[r²SCAN+rVV10] Cu₂LiSi in #225, Cd-for-Cu substitution, 1 of 16 replaced: N(E) within ~0.4 eV of E_F = 0.204 states/eV per atom
[DFT-PBEsol] InO₄Pd₂ in #15, Sn-for-In substitution, 1 of 4 replaced: N(E) within ~0.4 eV of E_F = 0.217 states/eV per atom
[DFT-HSE06] AuMg₆Pt₅ in #10, Sn-for-Mg substitution (next to 2 Au, 4 Mg and 6 Pt), 1 of 12 replaced: N(E) within ~0.4 eV of E_F = 0.220 states/eV per atom
[DFT-HSE06] Ta2Se in P4/nmm: N(E) within ~0.4 eV of E_F = 0.494 states/eV per atom
[DFT-HSE06] Fe₄Ni₂Pd in #2: N(E) within ~0.4 eV of E_F = 0.379 states/eV per atom, spin polarization near the Fermi level = -44.67 %, largest atomic spin magnetic moment = 3.273 μ_B
[DFT-r2SCAN] MnPt4Co3Ni in Imm2: N(E) within ~0.4 eV of E_F = 0.818 states/eV per atom, spin polarization near the Fermi level = -42.78 %, largest atomic spin magnetic moment = 3.818 μ_B, E_mix (ref. MnPt₄Ni₄ and MnPt₄Co₄, both I4/mmm) = -1.154 meV atom⁻¹
[WC] Au₅Ti₃ in #123: N(E) within ~0.4 eV of E_F = 0.875 states/eV per atom, spin polarization near the Fermi level = 12.59 %, largest atomic spin magnetic moment = 0.355 μ_B
[DFT-r2SCAN] Pb₂Pt in #140, Bi-for-Pb substitution, 1 of 16 replaced: N(E) within ~0.4 eV of E_F = 0.461 states/eV per atom
[DFT-HSE06] C₆CrTa₃Ti₂ in #2, Si-for-C substitution (next to 2 Cr, 3 Ta and 1 Ti), 1 of 12 replaced: N(E) within ~0.4 eV of E_F = 0.234 states/eV per atom, spin polarization near the Fermi level = -5.29 %, total spin magnetic moment of the cell = 1.561 μ_B, largest atomic spin magnetic moment = 1.157 μ_B
[OFR2] BaAgBi in P-6m2, neutral Kr interstitial, 24-atom cell: N(E) within ~0.4 eV of E_F = 0.212 states/eV per atom
[DFT-PBEsol] As₄IrNi₃Y₂ in #115: N(E) within ~0.4 eV of E_F = 0.493 states/eV per atom
[DFT-PBEsol] Rh₂RuSc₄Sn in #166: N(E) within ~0.4 eV of E_F = 0.500 states/eV per atom
[DFT-HSE06] ordered MoSi₀.₅Ge₁.₅ in #8, neutral Si-site vacancy, periodic cell with 36 atoms: N(E) within ~0.4 eV of E_F = 0.326 states/eV per atom
[HISS] Y2Cu2Te in P-6m2, Mn substituting for Cu (site 2 of 2), 12.5% Mn: N(E) within ~0.4 eV of E_F = 0.443 states/eV per atom, spin polarization near the Fermi level = -18.60 %, largest atomic spin magnetic moment = 4.409 μ_B
[TM] FeIr₇ in #139: N(E) within ~0.4 eV of E_F = 0.915 states/eV per atom, largest atomic spin magnetic moment = 2.914 μ_B
[BEEF-vdW] Ir₃NiSi₂ in #26: N(E) within ~0.4 eV of E_F = 0.612 states/eV per atom